Computed values

Crystal, Space group, Case, Theory, Result
Zr2CuGe4, Cmcm, (010) surface, r2SCAN meta-GGA, E_surf 1.4 J/m^2
Li₃YS₃, R3̄, -, r2SCAN+rVV10, volume per atom 19 Å³ per atom
Ca2GdO3, P-3m1, (10-12) surface, r2SCAN+rVV10, E_surf 0.9 J/m^2
Lu₃₁ScO₃₂(O₂)₁₆, Cm, -, HSE06 hybrid DFT, calculated band-gap energy 5.9 eV